Relaxed structures from a DFT study of a Si vacancy near the interface of SiO2 on Si0.5Ge0.5(001) strained to Si

They can include metastable forms and reference structures, such as a clean host or a free molecule. Learned potentials proposed many of the starting structures, and made any amorphous part.

A periodic cell (Ge44H6O69Si88, charge -2), relaxed in r2SCAN:
207
Lattice="10.8886 0 0 0 10.8886 0 0.5626 0.159 30.5215" pbc="T T T"
O 2.894 8.155 0.143
O 8.376 2.671 0.233
Si 4.379 4.064 0.6
Si 1.747 7.067 0.616
Si 3.971 9.309 0.634
Si 1.338 1.185 0.665
Si 7.298 1.526 0.747
Si 7.499 7.337 0.733
Si 9.175 9.056 0.698
Si 9.448 3.754 0.88
Si 2.8 5.339 1.851
Ge 5.622 8.194 1.942
Ge 5.689 2.734 2.027
Si 8.279 5.476 1.978
Ge 0.138 8.186 1.957
Si 2.819 10.862 1.996
Si 8.283 10.78 2.064
Ge 0.083 2.54 2.162
Ge 4.172 6.733 3.287
Ge 4.189 1.365 3.37
Si 1.49 4.042 3.358
Si 6.96 4.143 3.436
Ge 9.669 6.774 3.414
Si 1.458 9.543 3.406
Si 6.862 9.546 3.454
Ge 9.569 1.222 3.552
Si 2.821 8.146 4.712
Si 2.833 2.748 4.77
Si 8.253 2.742 4.817
Ge 0.117 5.357 4.818
Ge 5.498 5.406 4.812
Si 8.259 8.181 4.773
Ge 0.093 10.775 4.916
Ge 5.498 10.866 4.857
Ge 1.471 1.379 6.195
Ge 6.892 1.394 6.231
Si 4.115 4.076 6.218
Si 9.581 4.051 6.221
Ge 1.489 6.801 6.184
Ge 6.893 6.826 6.181
Si 4.089 9.486 6.184
Si 9.54 9.473 6.26
Ge 10.949 2.726 7.635
Ge 5.485 2.758 7.637
Si 2.777 5.411 7.618
Si 8.197 5.403 7.562
Ge 10.942 8.143 7.622
Ge 5.488 8.192 7.612
Si 2.752 10.833 7.574
Si 8.206 10.859 7.624
Ge 4.061 1.337 8.973
Si 1.428 4.081 9.021
Si 6.868 4.119 9.011
Ge 4.093 6.805 9.039
Ge 9.505 6.764 8.99
Si 1.41 9.531 9
Si 6.843 9.55 9.021
Ge 9.529 1.351 9.051
Si 2.747 2.714 10.399
Si 8.17 2.779 10.417
Ge 10.874 5.377 10.394
Si 2.731 8.217 10.415
Si 8.169 8.173 10.377
Ge 10.922 10.833 10.445
Ge 5.424 10.879 10.409
Ge 5.481 5.418 10.455
Ge 6.759 1.441 11.794
Si 4.073 4.036 11.804
Si 9.504 4.086 11.846
Ge 1.347 6.807 11.756
Si 9.48 9.491 11.789
Si 4.028 9.581 11.835
Ge 1.416 1.362 11.85
Ge 6.839 6.856 11.863
Si 2.68 5.383 13.09
Si 8.088 10.87 13.066
Ge 10.858 2.708 13.23
Si 8.164 5.427 13.245
Ge 10.828 8.13 13.211
Ge 5.396 8.268 13.229
Ge 5.402 2.779 13.337
Si 2.723 10.89 13.323
Ge 9.342 1.316 14.517
Si 1.382 4.097 14.549
Ge 3.955 6.78 14.484
Si 1.325 9.458 14.59
Si 6.79 9.674 14.578
Si 6.872 4.109 14.681
Ge 9.438 6.818 14.722
Ge 4.012 1.395 14.851
Si 10.707 10.75 15.8
Ge 5.581 5.707 15.888
Si 7.942 2.521 16.049
Ge 10.885 5.34 16.015
Si 2.643 8.107 15.997
Si 8.001 8.295 15.972
Si 2.806 3.052 16.135
Ge 5.444 10.856 16.212
O 0.848 0.894 16.56
Si 9.726 3.588 17.14
Si 4.037 4.654 17.246
Si 4.474 8.912 17.2
Si 9.212 9.774 17.3
Si 1.545 6.52 17.375
Ge 6.39 7.354 17.467
Si 0.549 2.068 17.639
O 2.028 2.75 17.597
O 2.842 5.63 17.874
O 8.284 10.952 17.994
Si 6.787 0.746 18.071
O 4.808 3.983 18.524
H 9.388 4.118 18.488
H 3.929 9.261 18.547
O 9.938 9.04 18.582
O 0.673 6.957 18.712
O 6.744 2.192 18.879
O 11.129 1.31 19.041
O 6.073 10.674 19.274
Si 6.091 3.572 19.397
Si 10.322 7.721 19.42
O 7.224 4.736 19.463
O 8.98 6.802 19.59
Si 7.616 6.133 20.183
O 6.242 7.018 20.38
Si 10.973 1.371 20.626
Si 5.766 10.676 20.844
O 5.519 3.387 20.907
O 10.888 8.229 20.874
O 9.411 1.442 21.086
O 0.85 2.702 21.116
O 0.668 10.862 21.242
O 4.641 0.881 21.274
O 5.286 9.227 21.404
O 3.768 7.086 21.62
Si 5.315 7.622 21.558
O 7.066 0.282 21.669
O 1.961 5.083 21.745
O 8.031 5.809 21.738
Si 10.824 9.531 21.825
Si 4.738 2.374 21.884
Si 8.584 0.47 22.081
O 9.264 9.889 22.079
O 3.234 2.827 22.194
Si 1.773 3.503 22.156
Si 2.822 6.177 22.573
O 6.005 7.081 22.936
Si 7.312 6.13 23.135
O 5.594 2.423 23.267
O 0.585 9.236 23.273
O 8.663 1.11 23.563
O 1.017 3.369 23.581
O 3.768 5.312 23.577
O 1.872 7.031 23.573
O 6.975 4.711 23.837
O 8.283 7.026 24.06
Si 6.226 3.39 24.386
H 1.441 3.744 24.36
Si 1.011 8.142 24.364
Si 8.173 1.185 25.082
O 10.622 7.492 25.119
Si 3.929 5.069 25.15
O 7.214 2.475 25.285
O 5.044 3.931 25.35
Si 9.071 7.195 25.439
O 1.875 8.858 25.524
O 7.41 10.688 25.472
O 2.543 4.454 25.759
O 4.287 6.462 25.87
O 9.475 1.402 26.019
O 8.921 5.754 26.179
O 5.812 8.622 26.195
O 8.425 8.398 26.346
Si 7.185 9.449 26.489
H 3.135 10.732 26.629
O 0.881 2.649 26.662
Si 4.801 7.572 26.918
Si 2.436 9.474 26.91
Si 2.12 3.595 27.071
Si 10.301 2.163 27.167
O 3.52 8.389 27.495
O 3.345 2.692 27.592
O 9.513 3.519 27.607
Si 9.144 5.102 27.632
O 5.583 4.09 27.944
O 1.224 9.798 27.959
O 7.04 10.103 27.973
O 5.608 6.772 28.081
O 5.453 1.384 28.205
O 1.761 4.648 28.23
O 10.527 1.07 28.345
O 10.357 5.978 28.271
Si 4.718 2.806 28.431
O 7.807 5.299 28.506
Si 6.21 5.393 28.681
Si 6.234 0.189 28.986
Si 11.18 10.622 29.011
Si 0.728 5.475 29.147
O 10.034 9.65 29.632
O 1.536 6.711 29.779
H 7.72 7.316 29.827
O 5.159 10.193 29.817
O 7.302 0.923 29.938
O 4.43 3.117 30.001
H 2.42 2.289 30.191
O 11.009 4.468 30.235
O 1.142 0.181 30.304
O 5.827 5.323 30.257

A periodic cell (Ge44H6O69Si88, charge -1, net moment 1 μB), relaxed in r2SCAN:
207
Lattice="10.8886 0 0 0 10.8886 0 0.5626 0.159 30.5215" pbc="T T T"
O 2.901 8.143 0.146
O 8.382 2.66 0.235
Si 4.384 4.053 0.591
Si 1.752 7.056 0.614
Si 3.978 9.298 0.632
Si 1.345 1.177 0.662
Si 7.304 1.515 0.744
Si 7.504 7.329 0.733
Si 9.181 9.049 0.695
Si 9.456 3.746 0.872
Si 2.807 5.328 1.849
Ge 5.628 8.184 1.945
Ge 5.693 2.724 2.022
Si 8.285 5.466 1.975
Ge 0.142 8.177 1.954
Si 2.825 10.852 1.993
Si 8.288 10.77 2.065
Ge 0.089 2.534 2.159
Ge 4.177 6.723 3.286
Ge 4.194 1.356 3.368
Si 1.496 4.032 3.358
Si 6.965 4.132 3.432
Ge 9.674 6.765 3.413
Si 1.462 9.534 3.404
Ge 9.575 1.215 3.55
Si 6.868 9.536 3.456
Si 2.825 8.136 4.711
Si 2.838 2.737 4.771
Si 8.257 2.732 4.816
Ge 0.12 5.347 4.816
Ge 5.503 5.394 4.811
Si 8.264 8.17 4.775
Ge 0.098 10.765 4.914
Ge 5.5 10.857 4.856
Ge 1.476 1.366 6.195
Ge 6.895 1.384 6.23
Si 9.585 4.042 6.221
Si 4.12 4.066 6.219
Ge 1.492 6.791 6.181
Ge 6.897 6.812 6.183
Si 4.092 9.477 6.185
Si 9.545 9.464 6.26
Ge 5.49 2.748 7.638
Ge 10.954 2.715 7.633
Si 2.779 5.402 7.617
Si 8.203 5.39 7.568
Ge 10.948 8.134 7.621
Ge 5.49 8.181 7.61
Si 2.756 10.823 7.579
Si 8.209 10.849 7.623
Ge 4.065 1.331 8.977
Ge 9.532 1.341 9.049
Si 1.431 4.07 9.02
Si 6.872 4.105 9.018
Ge 4.093 6.797 9.039
Ge 9.512 6.756 8.992
Si 1.413 9.519 9.004
Si 6.843 9.539 9.019
Si 2.749 2.708 10.402
Si 8.174 2.763 10.424
Ge 10.88 5.366 10.395
Si 2.732 8.205 10.422
Si 8.17 8.163 10.375
Ge 10.922 10.822 10.445
Ge 5.425 10.867 10.409
Ge 5.479 5.409 10.454
Ge 1.416 1.352 11.848
Ge 6.762 1.419 11.802
Si 4.072 4.034 11.809
Si 9.509 4.077 11.845
Ge 1.35 6.792 11.767
Si 9.477 9.48 11.788
Si 4.031 9.573 11.838
Ge 6.839 6.845 11.859
Si 2.679 5.37 13.112
Si 8.097 10.856 13.081
Ge 10.862 2.7 13.23
Si 8.164 5.42 13.241
Ge 10.818 8.119 13.21
Ge 5.404 8.259 13.231
Ge 5.403 2.77 13.333
Si 2.723 10.882 13.32
Ge 9.346 1.317 14.519
Ge 3.947 6.797 14.495
Si 1.375 4.082 14.564
Si 1.307 9.458 14.578
Si 6.783 9.662 14.595
Si 6.891 4.087 14.675
Ge 9.446 6.787 14.728
Ge 4.003 1.401 14.841
Si 10.717 10.761 15.798
Ge 5.541 5.632 15.884
Ge 10.878 5.316 16.035
Si 2.59 8.098 15.997
Si 8.066 8.315 15.991
Si 7.951 2.514 16.06
Si 2.795 3.034 16.146
Ge 5.462 10.903 16.205
O 0.866 0.895 16.558
Si 9.728 3.568 17.171
Ge 6.229 7.483 17.22
Si 4.352 9.032 17.195
Si 4.001 4.629 17.28
Si 9.246 9.807 17.336
Si 1.522 6.509 17.395
O 2.031 2.74 17.618
Si 0.555 2.05 17.659
O 2.831 5.633 17.89
O 8.299 10.976 18
Si 6.801 0.771 18.069
H 9.391 4.094 18.52
O 4.787 3.973 18.55
O 9.962 9.068 18.611
H 3.899 9.295 18.588
O 0.662 6.96 18.727
O 6.753 2.212 18.875
O 11.134 1.273 19.044
O 6.072 10.684 19.242
Si 6.093 3.584 19.404
O 7.206 4.775 19.405
Si 10.317 7.731 19.436
O 8.953 6.823 19.533
Si 7.639 6.123 20.191
O 6.283 7.05 20.284
Si 10.989 1.352 20.635
Si 5.776 10.681 20.819
O 5.562 3.402 20.923
O 10.862 8.208 20.901
O 9.429 1.437 21.09
O 0.881 2.682 21.098
O 4.661 0.894 21.246
O 0.675 10.837 21.244
O 5.288 9.222 21.345
Si 5.335 7.616 21.488
O 7.081 0.274 21.632
O 3.797 7.054 21.559
O 1.978 5.076 21.723
O 8.054 5.792 21.725
Si 10.821 9.521 21.848
Si 4.763 2.378 21.885
Si 8.589 0.471 22.084
Si 1.792 3.498 22.143
O 9.263 9.889 22.092
O 3.26 2.834 22.18
Si 2.847 6.173 22.543
O 6.033 7.072 22.855
Si 7.323 6.12 23.125
O 5.612 2.405 23.269
O 0.585 9.232 23.29
O 1.901 7.047 23.528
O 8.643 1.121 23.556
O 1.03 3.36 23.562
O 3.788 5.319 23.56
O 6.975 4.701 23.811
O 8.278 7.02 24.053
H 1.441 3.738 24.347
Si 6.235 3.384 24.387
Si 1.024 8.12 24.36
Si 8.178 1.186 25.086
Si 3.936 5.072 25.137
O 10.634 7.441 25.087
O 7.224 2.479 25.293
O 5.05 3.933 25.338
Si 9.081 7.18 25.43
O 1.878 8.818 25.534
O 7.419 10.688 25.473
O 2.549 4.456 25.744
O 4.297 6.464 25.854
O 9.492 1.399 26.005
O 8.913 5.744 26.173
O 5.837 8.606 26.187
O 8.452 8.399 26.327
Si 7.204 9.441 26.485
H 3.131 10.717 26.608
O 0.893 2.647 26.651
Si 4.819 7.565 26.912
Si 2.445 9.457 26.909
Si 2.133 3.593 27.059
Si 10.316 2.156 27.158
O 3.543 8.386 27.493
O 3.362 2.691 27.573
O 9.523 3.509 27.599
Si 9.153 5.092 27.626
O 5.607 4.071 27.94
O 1.237 9.783 27.962
O 7.054 10.09 27.971
O 5.621 6.754 28.07
O 5.458 1.366 28.203
O 1.777 4.64 28.225
O 10.542 1.059 28.333
O 10.372 5.967 28.253
Si 4.731 2.794 28.422
O 7.824 5.291 28.512
Si 6.225 5.378 28.677
Si 6.243 0.175 28.982
Si 11.189 10.612 29.006
Si 0.738 5.465 29.137
O 10.041 9.644 29.631
O 1.542 6.7 29.778
H 7.719 7.307 29.828
O 5.173 10.177 29.818
O 7.309 0.911 29.936
O 4.436 3.108 29.992
H 2.429 2.283 30.192
O 11.012 4.46 30.226
O 1.146 0.174 30.304
O 5.833 5.312 30.252

A periodic cell (Ge44H6O69Si88, charge -1, net moment 1 μB), relaxed in r2SCAN:
207
Lattice="10.8886 0 0 0 10.8886 0 0.5626 0.159 30.5215" pbc="T T T"
O 2.862 8.146 0.135
O 8.377 2.659 0.259
Si 4.394 4.131 0.631
Si 1.691 7.072 0.595
Si 3.928 9.312 0.631
Si 1.301 1.25 0.695
Si 9.146 9.101 0.741
Si 7.28 1.538 0.779
Si 7.502 7.348 0.76
Si 9.443 3.772 0.857
Si 2.8 5.382 1.873
Ge 5.618 8.225 1.945
Si 8.308 5.493 2
Ge 0.14 8.224 1.969
Si 2.79 10.871 1.994
Ge 5.716 2.794 2.06
Si 8.283 10.814 2.121
Ge 0.099 2.622 2.192
Ge 4.206 6.757 3.311
Ge 4.206 1.378 3.359
Si 1.532 4.076 3.403
Ge 9.71 6.787 3.434
Si 1.488 9.548 3.439
Si 7.019 4.158 3.483
Si 6.879 9.548 3.487
Ge 9.617 1.255 3.574
Si 2.888 2.761 4.796
Ge 5.559 5.436 4.845
Si 2.88 8.171 4.75
Si 8.305 8.19 4.801
Si 8.322 2.763 4.866
Ge 0.173 5.395 4.859
Ge 0.148 10.805 4.944
Ge 5.53 10.894 4.874
Ge 1.553 1.382 6.238
Si 4.194 4.082 6.245
Ge 1.571 6.815 6.224
Ge 6.979 6.827 6.239
Si 4.163 9.503 6.231
Ge 6.961 1.394 6.255
Si 9.669 4.065 6.27
Si 9.61 9.481 6.282
Si 8.31 5.412 7.632
Si 2.848 10.852 7.636
Ge 0.168 2.746 7.683
Ge 5.587 2.776 7.666
Si 2.874 5.422 7.654
Ge 0.149 8.169 7.651
Ge 5.587 8.216 7.66
Si 8.291 10.866 7.654
Ge 4.19 1.356 9.025
Ge 9.639 1.347 9.075
Si 1.558 4.084 9.078
Si 6.988 4.102 9.066
Ge 4.21 6.802 9.077
Ge 9.656 6.769 9.051
Si 1.514 9.53 9.052
Si 6.963 9.557 9.083
Si 8.322 8.179 10.427
Si 2.908 2.744 10.465
Si 8.307 2.758 10.473
Ge 5.617 5.418 10.494
Ge 11.047 5.396 10.476
Si 2.856 8.213 10.456
Ge 11.034 10.847 10.487
Ge 5.559 10.904 10.473
Ge 1.58 1.353 11.866
Ge 6.926 1.422 11.9
Si 4.247 4.058 11.898
Si 9.659 4.071 11.881
Ge 1.559 6.791 11.87
Ge 7.004 6.836 11.889
Si 9.638 9.482 11.856
Si 4.165 9.575 11.863
Ge 11.081 2.738 13.246
Ge 5.561 8.254 13.22
Si 8.231 10.811 13.179
Si 2.953 5.431 13.26
Si 8.346 5.427 13.286
Ge 11.03 8.15 13.276
Si 2.856 10.866 13.349
Ge 5.584 2.797 13.443
Ge 9.63 1.259 14.487
Si 1.592 4.107 14.617
Ge 9.636 6.801 14.744
Ge 4.238 6.889 14.684
Si 1.579 9.398 14.691
Si 6.911 9.554 14.671
Si 7.039 4.206 14.8
Ge 4.17 1.345 14.859
Si 10.89 10.649 15.83
Si 8.445 2.712 15.95
Ge 11.176 5.455 16.06
Si 8.054 8.06 16.051
Si 3.038 3.021 16.151
Ge 5.949 5.945 16.18
Si 3.078 8.327 16.195
Ge 5.656 10.893 16.249
O 0.975 0.779 16.671
Si 10.132 3.677 17.226
Si 4.263 4.667 17.282
Si 9.297 9.656 17.295
Si 7.368 1.238 17.385
Si 1.886 6.67 17.354
O 2.324 2.621 17.619
Si 0.81 2.015 17.699
O 8.416 10.936 17.85
O 3.052 5.614 17.866
Si 4.83 9.501 18.023
O 5.002 3.919 18.526
Ge 6.057 7.359 18.467
H 9.647 4.066 18.568
O 10.023 9.022 18.623
O 6.942 2.117 18.705
O 1.037 7.144 18.681
H 3.498 9.596 18.688
O 0.377 1.33 19.091
Si 6.32 3.47 19.333
O 9.397 6.559 19.314
O 5.714 10.262 19.288
O 7.439 4.657 19.369
Si 10.577 7.69 19.364
Si 7.859 6.199 19.722
O 4.961 6.938 19.947
Si 10.91 1.249 20.647
O 5.832 3.146 20.83
O 9.308 1.173 20.938
O 10.97 8.114 20.883
Si 5.555 10.45 20.878
O 0.661 10.751 21.21
O 4.617 0.816 21.293
O 0.63 2.574 21.313
O 7.823 6.356 21.347
Si 4.65 7.514 21.407
O 3.251 2.998 21.517
O 4.905 9.114 21.526
O 7.009 10.774 21.513
Si 4.718 2.371 21.707
O 3.11 7.178 21.835
Si 10.875 9.418 21.835
Si 8.497 0.215 21.974
O 1.566 4.95 21.956
Si 1.787 3.337 22.124
O 9.3 9.703 22.1
O 5.574 6.806 22.555
Si 2.394 6.079 22.766
Si 7.04 6.179 22.754
O 5.243 2.558 23.235
O 6.992 4.612 23.196
O 0.719 9.158 23.243
O 8.509 0.941 23.418
O 1.605 2.814 23.641
O 3.525 5.253 23.593
O 1.463 6.757 23.897
O 7.765 7.014 23.942
Si 6.208 3.521 24.107
H 2.051 3.272 24.36
Si 0.726 8.082 24.436
Si 8.069 1.212 24.935
O 10.125 7.679 24.859
O 7.201 2.577 24.969
Si 3.932 5.135 25.138
O 5.329 4.342 25.193
Si 8.651 7.227 25.268
O 7.216 10.812 25.462
O 1.463 8.703 25.719
O 2.743 4.248 25.814
O 4.07 6.584 25.824
O 9.386 1.463 25.857
O 8.722 5.805 26.059
O 8.047 8.395 26.23
O 5.503 8.815 26.214
Si 6.936 9.555 26.449
H 2.894 10.656 26.443
O 0.793 2.676 26.654
Si 4.589 7.661 26.911
Si 2.202 9.461 26.936
Si 10.172 2.205 27.058
Si 2.063 3.562 27.109
O 9.37 3.568 27.456
Si 8.992 5.15 27.51
O 3.3 8.411 27.551
O 3.164 2.615 27.816
O 5.324 4.156 27.924
O 5.458 6.833 28.015
O 6.945 10.164 27.957
O 1.662 4.749 28.119
O 1.113 9.918 28.052
O 5.416 1.45 28.249
O 10.215 5.988 28.2
O 10.317 1.116 28.259
O 7.641 5.317 28.38
Si 4.606 2.822 28.514
Si 6.052 5.445 28.608
Si 6.176 0.231 29.011
Si 11.02 10.753 29.031
Si 0.609 5.509 29.073
O 9.926 9.739 29.682
O 1.416 6.715 29.788
O 5.098 10.219 29.823
H 7.763 7.276 29.851
O 7.251 0.916 29.995
O 4.455 3.121 30.102
O 10.934 4.452 30.144
O 5.755 5.389 30.208
O 0.939 0.395 30.321
H 2.46 2.335 30.257

A periodic cell (Ge44H6O69Si88, charge -1, net moment 1 μB), relaxed in r2SCAN:
207
Lattice="10.8886 0 0 0 10.8886 0 0.5626 0.159 30.5215" pbc="T T T"
O 2.872 8.159 0.134
O 8.377 2.679 0.253
Si 4.372 4.155 0.618
Si 1.69 7.094 0.591
Si 3.945 9.318 0.633
Si 1.328 1.221 0.69
Si 9.14 9.115 0.741
Si 7.278 1.556 0.762
Si 9.448 3.796 0.834
Si 7.506 7.358 0.772
Si 2.793 5.398 1.874
Ge 5.702 2.804 2.035
Si 8.316 5.498 2.005
Ge 0.137 8.237 1.967
Ge 5.626 8.229 1.959
Si 2.817 10.871 2.01
Si 8.278 10.828 2.112
Ge 0.117 2.631 2.153
Ge 4.21 6.755 3.315
Ge 4.228 1.38 3.369
Si 1.539 4.073 3.4
Ge 9.722 6.788 3.438
Si 1.497 9.544 3.44
Ge 9.633 1.262 3.55
Si 7.016 4.152 3.469
Si 6.895 9.554 3.495
Si 2.897 2.756 4.8
Si 8.326 2.754 4.849
Ge 5.564 5.424 4.842
Si 2.883 8.163 4.753
Si 8.319 8.189 4.808
Ge 0.181 5.386 4.863
Ge 0.153 10.805 4.935
Ge 5.551 10.896 4.888
Ge 1.562 1.369 6.238
Ge 1.584 6.799 6.237
Ge 6.985 6.815 6.232
Si 4.174 9.494 6.223
Ge 6.989 1.39 6.274
Si 9.668 4.047 6.261
Si 4.209 4.068 6.254
Si 9.632 9.474 6.291
Si 8.311 5.392 7.623
Ge 5.589 8.199 7.649
Si 2.866 10.836 7.631
Ge 0.165 2.725 7.677
Ge 5.603 2.766 7.688
Si 2.889 5.401 7.669
Ge 0.169 8.158 7.67
Si 8.316 10.852 7.672
Ge 4.207 1.325 9.035
Ge 9.664 6.731 9.042
Ge 9.674 1.32 9.107
Si 1.561 4.046 9.072
Si 7.001 4.104 9.09
Ge 4.225 6.79 9.089
Si 1.562 9.509 9.065
Si 6.974 9.523 9.069
Si 8.328 8.141 10.407
Si 2.9 2.701 10.464
Si 8.324 2.744 10.481
Ge 5.629 5.431 10.53
Ge 11.062 5.364 10.471
Si 2.88 8.182 10.497
Ge 0.217 10.82 10.514
Ge 5.57 10.848 10.473
Si 9.693 9.403 11.801
Ge 6.93 1.385 11.868
Si 9.694 4.042 11.892
Si 4.201 4.061 11.867
Ge 1.547 6.759 11.892
Ge 7.02 6.859 11.942
Si 4.206 9.529 11.917
Ge 1.648 1.301 11.95
Si 8.326 10.773 13.053
Ge 11.117 2.708 13.278
Ge 5.515 2.758 13.343
Si 2.922 5.407 13.297
Si 8.377 5.413 13.278
Ge 11.025 8.096 13.322
Ge 5.604 8.276 13.356
Si 2.933 10.784 13.456
Ge 9.686 1.156 14.442
Si 7.03 4.09 14.628
Si 1.594 4.059 14.693
Ge 4.254 6.81 14.735
Si 7.066 9.676 14.67
Ge 9.646 6.722 14.831
Si 1.603 9.287 14.761
Ge 4.26 1.339 14.945
Si 8.155 2.39 15.756
Si 10.951 10.604 15.875
Ge 6.349 0.627 16.082
Ge 5.839 5.559 16.09
Si 8.222 8.24 16.084
Si 2.983 2.91 16.249
Ge 11.039 5.226 16.201
Si 2.965 8.053 16.332
O 1.077 0.757 16.635
Si 9.83 3.36 17.163
Si 4.294 4.421 17.369
Si 9.49 9.621 17.436
Si 1.861 6.365 17.5
Ge 6.49 7.443 17.553
Si 0.695 1.917 17.699
O 2.15 2.65 17.692
O 3.086 5.364 17.98
O 8.546 10.751 18.191
Si 7.055 0.513 18.343
H 9.407 3.774 18.512
Si 4.355 8.145 18.468
O 5.148 3.778 18.608
O 10.227 8.776 18.624
H 4.304 9.618 18.668
O 7.169 2.064 18.843
O 1.25 6.957 18.902
O 11.176 1.173 19.075
O 7.252 7.123 19.191
Si 6.466 3.39 19.455
O 7.577 4.558 19.54
O 9.713 6.295 19.523
Si 10.766 7.531 19.509
O 6.266 10.585 19.501
Si 8.159 6.03 19.931
Si 10.919 1.269 20.655
O 5.919 3.075 20.934
Si 4.652 7.643 21.009
O 11.085 8.134 20.989
Si 5.746 10.573 21.034
O 9.333 1.241 21.054
O 0.693 2.649 21.14
O 4.621 0.811 21.307
O 0.687 10.81 21.292
O 3.289 3.029 21.458
O 5.117 9.157 21.451
O 8.165 6.168 21.551
Si 4.718 2.364 21.743
O 3.187 7.279 21.7
O 1.674 5.036 21.824
O 5.666 6.669 21.895
Si 10.909 9.461 21.896
O 7.023 10.972 21.945
Si 1.814 3.419 22.005
O 9.316 9.728 22.088
Si 8.595 0.289 22.153
Si 2.473 6.183 22.647
Si 6.991 6.135 22.658
O 6.824 4.611 23.198
O 5.142 2.524 23.3
O 0.685 9.244 23.351
O 1.553 2.921 23.518
O 3.597 5.389 23.531
O 8.794 0.959 23.606
O 1.484 6.822 23.758
O 7.439 7.02 23.963
Si 6.12 3.505 24.138
H 1.934 3.395 24.265
Si 0.61 8.016 24.392
O 9.968 7.544 24.562
O 7.19 2.59 24.936
Si 8.088 1.247 25.019
Si 3.887 5.182 25.098
O 5.226 4.298 25.233
Si 8.515 7.217 25.164
O 7.176 10.85 25.442
O 2.629 4.346 25.724
O 4.064 6.615 25.807
O 1.184 8.466 25.831
O 8.655 5.839 26.03
O 9.294 1.489 26.07
O 8.044 8.44 26.142
H 2.653 10.509 26.143
O 5.484 8.84 26.224
Si 6.92 9.583 26.424
O 0.755 2.735 26.661
Si 4.549 7.695 26.905
Si 2.045 9.381 26.857
Si 2.036 3.637 27.058
Si 10.159 2.282 27.17
O 9.362 3.66 27.518
Si 8.972 5.241 27.502
O 3.23 8.44 27.489
O 3.187 2.714 27.717
O 5.386 4.178 27.927
O 6.943 10.195 27.933
O 5.39 6.868 28.031
O 1.068 9.968 28.013
O 1.652 4.809 28.093
O 10.216 6.08 28.156
O 5.378 1.468 28.254
O 10.378 1.227 28.392
O 7.635 5.442 28.385
Si 4.602 2.869 28.483
Si 6.043 5.499 28.616
Si 6.171 0.253 28.997
Si 0.594 5.57 29.044
Si 11.025 10.775 29.062
O 9.909 9.765 29.68
O 1.413 6.755 29.778
O 5.119 10.223 29.824
H 7.758 7.301 29.864
O 7.256 0.949 29.964
O 4.4 3.18 30.065
O 10.897 4.509 30.102
H 2.465 2.257 30.191
O 5.746 5.421 30.215
O 0.983 0.302 30.371
